Calculated properties

* monoclinic ZrO2 in P21/c, Y on Zr's site, charge +1, spin 1, about C1 symmetry, nucleus: O with 3 Zr at 2.07 to 2.14 Å, 5.01 Å from the atom with the most spin: HSE (remark: a lower, rearranged state exists) ¹⁷O A_iso -2.18 MHz, ¹⁷O dipolar hyperfine coupling T (A∥ = a_iso + 2T) -2.25 MHz, nuclear quadrupole coupling constant of ¹⁷O 0.87 MHz, asymmetry parameter of the electric-field-gradient (EFG) tensor 0.87, spin density integrated over the atom's Voronoi cell 0.025 electrons, Ns↑ − Ns↓ in the atom's PAW sphere 0.001 electrons
* m-hafnium oxide, pair made of Zr at the Hf position and interstitial N, charge +2, spin 1/2, about C1 symmetry, nucleus: O with 3 Hf at 2.08 to 2.26 Å and 1 Zr at 2.20 Å, 2.42 Å from the atom with the most spin: DD-PBE0 on HSE06 geometries ¹⁷O A_iso -12.6 MHz, ¹⁷O dipolar hyperfine coupling T (A∥ = a_iso + 2T) -3.58 MHz, nuclear quadrupole coupling constant of ¹⁷O -1.14 MHz, spin density integrated over the atom's Voronoi cell 0.020 electrons
* α-Al2O3 in R-3c, Cl on O's site next to La on Al's site, charge 0, spin 1/2, about C1 symmetry, nucleus: O with 3 Al at 1.82 to 1.86 Å and 1 La at 2.17 Å, 2.17 Å from the atom with the most spin: HSE (remark: this charge is never the stable one) ¹⁷O A_iso -78.0 MHz, ¹⁷O dipolar hyperfine coupling T (A∥ = a_iso + 2T) -5.91 MHz, nuclear quadrupole coupling constant of ¹⁷O 3.51 MHz, asymmetry parameter of the electric-field-gradient (EFG) tensor 0.54, spin density integrated over the atom's Voronoi cell 0.069 electrons, Ns↑ − Ns↓ in the atom's PAW sphere 0.008 electrons
* cubic yttrium oxide in Ia-3, pair made of Ge at the Y position and an O-site vacancy, charge -2, spin 1/2, on the Y site with 6 O at a mean 2.28 Å, about C1 symmetry, nucleus: O with 1 Ge at 1.93 Å and 3 Y at 2.23 to 2.34 Å, 1.93 Å from the atom with the most spin: r2SCAN on HSE06 geometries (remark: in a test radical the isotropic part was over 25% off the all-electron value) ¹⁷O A_iso -14.1 MHz, ¹⁷O dipolar hyperfine coupling T (A∥ = a_iso + 2T) -7.95 MHz
* monoclinic gallium oxide, pair made of Ca at the Ga position and an O-site vacancy, charge +2, spin 1/2, on the Ga site with 4 O at a mean 1.84 Å and the O site with 3 Ga at a mean 1.91 Å, about C1 symmetry, nucleus: O with 2 Ga at 1.90 to 2.06 Å and 1 Ca at 2.34 Å, with the most spin: PBEsol on HSE06 geometries ¹⁷O A_iso -28.2 MHz, ¹⁷O dipolar hyperfine coupling T (A∥ = a_iso + 2T) -88.5 MHz, nuclear quadrupole coupling constant of ¹⁷O -7.07 MHz, spin density integrated over the atom's Voronoi cell 0.590 electrons
* HfZrO4 (HZO) in Pc, Rh at the Hf position, polar orthorhombic phase, Hf and Zr in alternate (001) planes, charge +1, spin 1, about C1 symmetry, nucleus: O with 1 Rh at 2.04 Å, 2 Zr at 2.14 to 2.27 Å and 1 Hf at 2.40 Å, 2.04 Å from the atom with the most spin: r2SCAN on HSE06 geometries (remark: in a test radical the isotropic part was over 25% off the all-electron value) ¹⁷O A_iso -10.6 MHz, ¹⁷O dipolar hyperfine coupling T (A∥ = a_iso + 2T) -7.20 MHz
* periclase (magnesium oxide), pair made of Ga at the Mg position and Na at the Mg position, charge -1, spin 1/2, about C2v symmetry, nucleus: O with 5 Mg at 2.03 to 2.10 Å and 1 Ga at 2.29 Å, 2.29 Å from the atom with the most spin, mean of 2 alike: DD-PBE0 on HSE06 geometries (remark: this charge is never the stable one) ¹⁷O A_iso -125 MHz, ¹⁷O dipolar hyperfine coupling T (A∥ = a_iso + 2T) -11.3 MHz, nuclear quadrupole coupling constant of ¹⁷O -0.42 MHz, spin density integrated over the atom's Voronoi cell 0.081 electrons
* hexagonal germanium dioxide, pair made of Hf at the Ge position and P at the Ge position, charge 0, spin 1/2, about C1 symmetry, nucleus: O with 2 Ge at 1.73 to 1.77 Å, 1.77 Å from the atom with the most spin: r2SCAN on HSE06 geometries (remark: this charge is never the stable one; in a test radical the isotropic part was over 25% off the all-electron value) ¹⁷O A_iso -107 MHz, ¹⁷O dipolar hyperfine coupling T (A∥ = a_iso + 2T) -12.6 MHz